DFT results

Q: What does PBE+D3 give for Lu2InAl2As (Amm2)?
A: The density of states within about 0.2 eV of the Fermi level is 0.301 states/eV per atom.

Task: estimate the DFT (PBE) result for a (110) slab of CoAl (approximately 10 Å thick, with Pt on the outermost Al sites).
Answer: density of states within about 0.2 eV of the Fermi level 0.987 states/eV per atom, spin polarisation near the Fermi level -48.66 % and largest spin moment on one atom 1.471 μB

Q: What does DFT (PBEsol) give for the (101) surface plane of RbAu4In2 (I4/mcm) (thickness t = 15.1 Å)?
A: The density of states within about 0.2 eV of the Fermi level is 0.336 states/eV per atom.

Q: What does DFT (PBEsol) give for the (100) surface of FeNiB2 (Pmn21) (7.7 Å film) (remark: doubtful)?
A: The density of states within about 0.2 eV of the Fermi level is 0.461 states/eV per atom.

Task: estimate the DFT-LDA result for the (111) surface of Ti (Fm-3m) (14.2 Å film).
Answer: density of states within about 0.2 eV of the Fermi level 1.896 states/eV per atom

Q: What does DFT (PBE) give for a sheet of NbSe2 (P63/mmc) (2 layers)?
A: The density of states within about 0.2 eV of the Fermi level is 0.877 states/eV per atom.

Task: estimate the DFT (PBE) result for FeCo2Ni2 (C2/m).
Answer: density of states within about 0.2 eV of the Fermi level 1.013 states/eV per atom, spin polarisation near the Fermi level -70.03 % and largest spin moment on one atom 2.605 μB

Task: estimate the r2SCAN meta-GGA result for the (110) surface plane of Li3Mg2 (C2/m) (thickness t = 9.1 Å) (remark: doubtful).
Answer: density of states within about 0.2 eV of the Fermi level 0.501 states/eV per atom

Q: What does DFT (PBE) give for the (11-20) surface of PbSn (R-3m) (8.5 Å film)?
A: The density of states within about 0.2 eV of the Fermi level is 0.375 states/eV per atom.

Task: estimate the r2SCAN meta-GGA result for the (11-20) surface plane of PdTeSe (P3m1) (thickness t = 5.9 Å).
Answer: density of states within about 0.2 eV of the Fermi level 0.299 states/eV per atom

Q: What does rVV10 give for the (001) surface plane of fcc Pd (thickness t = 5.9 Å)?
A: The density of states within about 0.2 eV of the Fermi level is 2.236 states/eV per atom.

Task: estimate the DFT (PBEsol) result for L12 ZrIr3 (Pm-3m).
Answer: density of states within about 0.2 eV of the Fermi level 0.699 states/eV per atom and mean Fermi velocity 5.066 10⁵ m/s

Task: estimate the DFT (PBEsol) result for the (11-20) surface plane of MgPb (R-3m) (thickness t = 8.9 Å).
Answer: density of states within about 0.2 eV of the Fermi level 0.523 states/eV per atom

Q: What does r2SCAN meta-GGA give for the (100) surface plane of CoNiSi (Pmn2_1) (thickness t = 3.7 Å)?
A: The density of states within about 0.2 eV of the Fermi level is 1.355 states/eV per atom.

Task: estimate the r2SCAN meta-GGA result for NbRu2Ti (Fm-3m) (remark: doubtful).
Answer: density of states within about 0.2 eV of the Fermi level 0.758 states/eV per atom

Task: estimate the r2SCAN meta-GGA result for the (110) surface plane of Nb2VCN2 (I4/mmm) (thickness t = 4.3 Å).
Answer: density of states within about 0.2 eV of the Fermi level 0.540 states/eV per atom

Q: What does BLYP give for the (111) surface plane of L12 Zr3Al (thickness t = 10.1 Å)?
A: The density of states within about 0.2 eV of the Fermi level is 1.508 states/eV per atom.

Task: estimate the vdW-DF result for the (11-20) surface plane of NiHI (P6_3/mmc) (thickness t = 8.8 Å).
Answer: density of states within about 0.2 eV of the Fermi level 0.720 states/eV per atom

Q: What does DFT-LDA give for the (100) surface plane of TiSi (Cmmm) (thickness t = 7.2 Å)?
A: The density of states within about 0.2 eV of the Fermi level is 0.727 states/eV per atom.

Q: What does DFT (PBEsol) give for the (110) surface plane of Hf2CN (P4/mmm) (thickness t = 4.6 Å)?
A: The density of states within about 0.2 eV of the Fermi level is 0.324 states/eV per atom.

Task: estimate the PBE+D3(BJ) result for the (110) surface plane of Au (Im-3m) (thickness t = 11.5 Å).
Answer: density of states within about 0.2 eV of the Fermi level 0.307 states/eV per atom

Q: What does DFT-LDA give for ordered Sn0.25Si0.25Ge0.5 (R3m) (remark: doubtful)?
A: The density of states within about 0.2 eV of the Fermi level is 0.065 states/eV per atom.

Q: What does WC give for the (100) surface plane of WGeSi (I4mm) (thickness t = 4.9 Å)?
A: The density of states within about 0.2 eV of the Fermi level is 0.486 states/eV per atom.

Q: What does vdW-DF-cx give for the (10-10) surface plane of ordered Ta0.5Nb0.5C (R-3m) (thickness t = 4.6 Å)?
A: The density of states within about 0.2 eV of the Fermi level is 0.480 states/eV per atom.